{"compound": "AuSn2Sb3", "space_group": "Cm, #8", "method": "HSE06", "calculated band gap [eV]": 0.00}
{"compound": "MnIrPt6", "space_group": "I4/mmm, #139", "system": "+2.4% biaxial strain in the (001) plane, other dimensions held", "method": "PBEsol+DMFT", "largest lasting moment of a d shell in the paramagnet [μB]": 4.347, "largest instantaneous moment of a d shell [μB]": 4.412}
{"compound": "Ti3Ir", "space_group": "Fm-3m, #225", "method": "PBEsol+DMFT", "remark": "not the ground state", "largest lasting moment of a d shell in the paramagnet [μB]": 0.719, "largest instantaneous moment of a d shell [μB]": 1.793, "mass enhancement of the quasiparticles": 1.440}
{"compound": "Zr4S2Se5Te", "space_group": "P3m1, #156", "method": "r²SCAN+D3(BJ)", "volume [Å³/atom]": 25.4}
{"compound": "CaMg2MnSe4", "space_group": "Fmmm, #69", "method": "PBEsol", "remark": "doubtful: it relaxed to a cell whose proportions differ from the given one's by over 8%", "energy of formation [eV/atom]": -1.18}
{"compound": "Ba2FePtN", "space_group": "P4/mmm, #123", "system": "at 4 GPa", "method": "LDA", "remark": "doubtful: differences from other cells or methods may come from unequal k-meshes, smearings or other settings", "largest spin moment on one atom [μB]": 2.253}
{"compound": "ZnHfN2", "space_group": "I41/amd", "method": "r2SCAN", "energy of formation [eV/atom]": -1.19}
{"compound": "PdPtSi2", "space_group": "Pmc21", "method": "r2SCAN", "energy of formation [eV/atom]": -0.60}
{"compound": "Be5Fe", "space_group": "F-43m, #216", "system": "spins ferromagnetic", "method": "r2SCAN", "density of states within about 0.4 eV of the Fermi level [states/eV per atom]": 0.421, "spin polarisation near the Fermi level [%]": -68.57, "largest spin moment on one atom [μB]": 1.860}
{"compound": "ordered Hf0.5Ti0.5S2", "space_group": "I-4, #82", "method": "GLLB-SC", "mean electron mass [m_e]": 1.34}
{"compound": "HfPdNiAl", "space_group": "F-43m, #216", "method": "SevenNet-0 (machine-learned potential)", "volume [Å³/atom]": 15.3}
{"compound": "ordered AlSe0.5S0.5", "system": "nanosheet, on the lattice of Ga2SeS", "method": "PBEsol", "hole mass (harmonic mean over directions) [m_e]": 2.518}
{"compound": "NbS2", "space_group": "P-6m2", "method": "LDA", "density of states within about 0.2 eV of the Fermi level [states/eV per atom]": 0.899, "mean Fermi velocity [10⁵ m/s]": 2.374}
{"compound": "Ti4InAs3", "space_group": "P6_3/mmc, #194", "system": "+2% biaxial strain in the (11-20) plane", "method": "PET-OMat-S (machine-learned potential)", "volume [Å³/atom]": 18.9}
{"compound": "Ag2InBi3", "space_group": "Amm2, #38", "method": "r2SCAN", "energy of formation [eV/atom]": 0.15}
{"compound": "C5H5NO3S", "space_group": "P21/c", "system": "at 4 GPa", "method": "r²SCAN+D3(BJ)", "remark": "doubtful", "hole mass (harmonic mean over directions) [m_e]": 5.735}
{"compound": "InYAl2N4", "space_group": "P3m1, #156", "method": "PBEsol", "remark": "without LO-TO splitting", "top optical phonon [cm-1]": 771}
{"compound": "CdPtSi", "space_group": "Pnma, #62", "system": "on the lattice of MgPtSi", "method": "r2SCAN", "density of states within about 0.4 eV of the Fermi level [states/eV per atom]": 0.295}
{"compound": "C14H10N4S4", "space_group": "C2/m, #12", "method": "r²SCAN+D3(BJ)", "volume [Å³/atom]": 10.8}
{"compound": "C6H6S6", "space_group": "P2_1/c, #14", "system": "+0.8% uniaxial strain along [010]", "method": "r²SCAN+D4", "remark": "doubtful", "hole mass (harmonic mean over directions) [m_e]": 3.526}
{"compound": "Mn5Co6Ga", "space_group": "Cmmm, #65", "method": "PBEsol", "volume [Å³/atom]": 11.1}
{"compound": "selenium monosulfide (SeS)", "space_group": "P1, #1", "system": "at 1.5 GPa", "method": "HSEsol", "calculated band gap [eV]": 2.10}
{"compound": "BaRhCoSn2", "space_group": "P4/nmm, #129", "system": "on the lattice of BaRhIrSn2", "method": "LDA", "remark": "doubtful", "density of states within about 0.2 eV of the Fermi level [states/eV per atom]": 0.928}
{"compound": "In2Al5P6As", "space_group": "R3m, #160", "method": "PBEsol", "mean electron mass [m_e]": 0.34}